Calculated properties

HSE06//r²SCAN+rVV10 run on initially bare GaN(10-10), after replacing 2.0 N per nm² by 3 Cl each, removal of one surface atom as GaCl3(g), 0.99 nm² cell (remark: not checked against measurements; an upper bound) finished: E_removal (easiest site found, any ligands from the surface) = 4.21 eV
PBE0-D3(BJ) run on gaseous [GaEt3]2 finished: magnitude of the dipole moment = 0.00 D, HOMO level = -6.78 eV, calculated energy difference between the LUMO and the HOMO = 6.42 eV, vibrational zero-point energy = 1024.7 kJ mol⁻¹, S° at T = 298 K = 690 J/(mol K), harmonic frequency of the mode with the highest IR intensity = 3029 cm⁻¹
ωB97M-V//ωB97X-D3(BJ) run on gaseous MnH(CO), name: carbonylhydridomanganese finished: spin multiplicity of the lowest electronic state = 5
r²SCAN+rVV10 run on GeAsSe [Pnna], Ni_{i} finished: Bader charge on Ni for defect charge state q = +1 = 0.38 e, Bader charge on Ni for defect charge state q = 0 = 0.03 e
PBE0-D3(BJ) on r²SCAN+rVV10 geometries run on amorphous SiO2 containing one OH for every six silicon atoms (simulated as Si36O75H6), reaction Si-OH + H2O → Si-OH + H2O of one molecule with one Si-OH bond, attack at Si with 4 O nearest neighbors, breaking a typical 1.62 Å bond to O, which has 1 H and 1 Si as neighbors and a bond angle of 118° (remark: barely checked against measurements; the glass is a bond-switching model; probably about 0.2 eV too low, to judge by coupled cluster on molecules; the highest of 2 saddles) finished: energy of the activated complex relative to the free gas and the bare glass = 1.00 eV, energy barrier relative to the most stable pre-reaction complex at the bond = 1.46 eV
rev-vdW-DF2//r²SCAN+rVV10 run on clean Ge(001)-(2×1) under −3.0% biaxial strain, neutral C atom on Ge's site, A = 1.20 nm² per surface cell (remark: r2SCAN+rVV10 missed its lab check; includes a rearrangement of the surface) finished: E_seg(9→2), negative = favourable = -0.38 eV
r²SCAN run on amorphous In-Ga oxide (In:Ga = 3:1), O atom (bonded to 3 In at 2.03 to 2.07 Å), defect-free, quenched sample 3 (remark: such values missed their lab check; a learned potential made the glass) finished: C_Q(¹⁷O) = 5.74 MHz, electric-field-gradient (EFG) asymmetry η = 0.22
CCSD(T)//ωB97X-D3(BJ) run on dissociative electron attachment to gas-phase Si(CF3) giving Si⁻ + CF3 (remark: not checked against measurements) finished: thermodynamic threshold energy at 0 K = 1.42 eV
RPBE run on lone Ru adatom on the Ti-alloyed Mo(110) surface, with Ti in 25% of top-layer sites (remark: the same calculation in r2SCAN+rVV10 missed its lab check on metal adatoms; the added element's arrangement is assumed) finished: energy change on adsorbing an isolated atom on the surface (negative if bound) = -5.811 eV
PBEsol run on 6-atom Ta nanocluster on ML h-BN, without surface reaction (remark: the same calculation in r2SCAN+rVV10 missed its lab check) finished: energy of the heaped or upright form less the flat-lying form = -1.93 eV
transition-state theory on r²SCAN+rVV10 run on organosilicate glass (SiCOH) with one methyl group to each Si (modelled as Si22C22O33H66), reaction Si-CH3 + NH3 → Si-NH2 + CH4 of one molecule with one Si-CH3 bond, at one 1.84 Å bond picked as typical, with the attacked Si bonded to 3 O and 1 C, and the leaving C to 3 H and 1 Si at angles of 109°, 111° and 113° to the bond (remark: not checked against measurements; the glass is a bond-switching model; other bonds change too; no tunnelling or back reaction) finished: decadic logarithm of the rate in s⁻¹, normalised per bond, with the dissolved molecules in equilibrium with 1 bar of gas at 400 °C = -11.1, decadic logarithm of the rate in s⁻¹, normalised per bond, with the dissolved molecules in equilibrium with 1 bar of gas at 900 °C = -3.8
CCSD(T)//ωB97X-D3(BJ) run on gas-phase reaction e + Ru(CO)(NH3) → CO⁺ + Ru(NH3) + 2e (remark: not checked against measurements; a ground state's spin is unsure) finished: thermodynamic threshold energy at 0 K = 16.79 eV
DD-r²SCAN run on monoclinic ZrO2 [P21/c], Ca on Zr's site, net spin 0 μB at charge 0 and 1 μB at charge -1 (remark: one charge is never the lowest (negative U)) finished: (−1/0) acceptor level above the valence band = 1.82 eV, (−1/0) acceptor level below the conduction band = 4.19 eV
PBEsol run on polar orthorhombic (Pca21) HfO2 with Al on 12.5% of the cation sites, Ce on 6.25% of the cation sites and compensating vacancies on 3.12% of the O sites, stress-free, one quasi-random Hf26Al4Ce2O62 cell (remark: not checked against measurements) finished: a-axis lattice constant = 5.233 Å, unit-cell dimension along the b axis = 4.978 Å, unit-cell dimension along the c axis = 5.049 Å
r²SCAN on r²SCAN+rVV10 geometries run on α-cristobalite SiO2 (101) with silanol number α_OH = 4.9 nm⁻² (single silanols), surface O atom (bonded to H and Si, and to Hf of the adsorbate; donating an H bond to O; level with the adsorbate-free surface's top heavy atom) beside the adsorbed product of the step O-HfCl3* + H2S → O-HfCl2(SH)* + HCl (earlier: HfCl4 binds at O-H and loses Cl as HCl), θ = 0.61 nm⁻² (remark: the product may have lower forms) finished: Bader charge on O in the ground state = -1.49 e, Bader atomic charge q(O) in the core-hole final state, hole charge counted = -0.92 e
r²SCAN with HSE06 band edges run on GaP, Co_{i} (remark: a lower state may be missing) finished: highest thermodynamically stable charge state = 1 e, q_min (lowest stable charge state) = -1 e